{"formula": "MnGaGe (1 1 1)", "sg": "P4/nmm", "xc": "RPBE", "Ead of N using RPBE [eV]": 0.08}
{"formula": "Gd₂Co₂AlC (0 0 1)", "sg": "Immm", "xc": "RPBE", "Ead of N using RPBE [eV]": -0.49}
{"formula": "SrMg11Pt", "sg": "C2/m", "case": "(110) surface", "xc": "RPBE", "Ead of N using RPBE [eV]": -0.78}
{"formula": "orthorhombic Ni₄B₃", "xc": "RPBE", "Ead of N using RPBE [eV]": -0.92}
{"formula": "Fe₇Al (0 0 1)", "sg": "I4/mmm", "xc": "RPBE", "Ead of N using RPBE [eV]": -1.03}
{"formula": "Sr₃Pt₂Cu (1 0 1)", "sg": "Pnma", "xc": "RPBE", "Ead of N using RPBE [eV]": 0.81}
{"formula": "ZrAuZn4", "sg": "I-4m2", "case": "(101) surface", "xc": "RPBE", "Ead of N using RPBE [eV]": -0.57}
{"formula": "Y5Ge4", "sg": "Cmce", "case": "(001) surface", "xc": "RPBE", "Ead of N using RPBE [eV]": -1.47, "E_ads of NH (RPBE) [eV]": -1.55, "RPBE ΔΔE_ads (N − NH) [eV]": 0.08}
{"formula": "Ce₂Mg₂Zn₁₅ (0001)", "sg": "R-3m", "xc": "RPBE", "Ead of N using RPBE [eV]": -0.87}
{"formula": "chalcopyrite ZnGeSb₂ (1 1 0)", "sg": "I-42d", "xc": "RPBE", "remark": "relaxed again to a volume 9% larger than its try's", "Ead of N using RPBE [eV]": 1.59}
{"formula": "DyGa3", "sg": "Pm-3m", "case": "(211) surface", "xc": "RPBE", "Ead of N using RPBE [eV]": 0.02}
{"formula": "Tb₅Zn₄In (1 1 0)", "sg": "P4/mmm", "xc": "RPBE", "Ead of N using RPBE [eV]": -0.95}
{"formula": "CaHfRu6B4", "sg": "Pmmm", "case": "(001) surface", "xc": "RPBE", "Ead of N using RPBE [eV]": -1.22}
{"formula": "Ti₂Ta₂Ni₂C (1 0 1)", "sg": "I-4m2", "xc": "RPBE", "Ead of N using RPBE [eV]": -2.29}
{"formula": "Ra₃Ga₅ (0001)", "sg": "P6₃/mmc", "xc": "RPBE", "remark": "relaxed again to a c axis 7% longer than its try's", "Ead of N using RPBE [eV]": 0.17}
{"formula": "Sr₂NiCu (0001)", "sg": "P6₃/mmc", "xc": "RPBE", "Ead of N using RPBE [eV]": 0.10}
{"formula": "Sc2TiN3", "sg": "I4/mmm", "case": "(001) surface", "xc": "RPBE", "Ead of N using RPBE [eV]": 0.78}
{"formula": "NbSi (2 1 0)", "sg": "Pnma", "xc": "RPBE", "Ead of N using RPBE [eV]": -0.42}
{"formula": "HfTi₂P (1 1 0)", "sg": "P4₂/n", "xc": "RPBE", "Ead of N using RPBE [eV]": -1.72}
{"formula": "Sc₃Ge₄", "sg": "Cmcm", "xc": "RPBE", "Ead of N using RPBE [eV]": -0.16}
{"formula": "Nd₄Bi₃Te", "sg": "I4/mmm", "xc": "RPBE", "Ead of N using RPBE [eV]": 0.57}
{"formula": "BaCuGa", "sg": "P2₁3", "xc": "RPBE", "Ead of N using RPBE [eV]": -0.06}
{"formula": "Ti2NbC", "sg": "C2/m", "case": "(001) surface", "xc": "RPBE", "Ead of N using RPBE [eV]": -2.43}
{"formula": "Ti4NH3", "sg": "R-3m", "case": "(0001) surface", "xc": "RPBE", "Ead of N using RPBE [eV]": -2.93}
{"formula": "Y₄AlSe₃ (1 0 0)", "sg": "Pm-3m", "xc": "RPBE", "Ead of N using RPBE [eV]": -0.68}
{"formula": "TbCoSi₂ (1 1 0)", "sg": "Cmcm", "xc": "RPBE", "Ead of N using RPBE [eV]": -0.75}
{"formula": "La2AgSi3", "sg": "Fmmm", "case": "(111) surface", "xc": "RPBE", "Ead of N using RPBE [eV]": -0.98}
{"formula": "Nb₂AlC MAX phase (10-10)", "sg": "P6₃/mmc", "xc": "RPBE", "Ead of N using RPBE [eV]": -1.48}
{"formula": "LaSbTe (0 0 1)", "sg": "P4/nmm", "xc": "RPBE", "Ead of N using RPBE [eV]": 2.00}
{"formula": "TiTa2Nb2", "sg": "C2/m", "xc": "RPBE", "Ead of N using RPBE [eV]": -2.84}
{"formula": "Y₃In₅ (1 1 1)", "sg": "Cmcm", "xc": "RPBE", "Ead of N using RPBE [eV]": -1.25}
{"formula": "Dy2Co2I", "sg": "P63/mmc", "case": "(0001) surface", "xc": "RPBE", "Ead of N using RPBE [eV]": -1.50}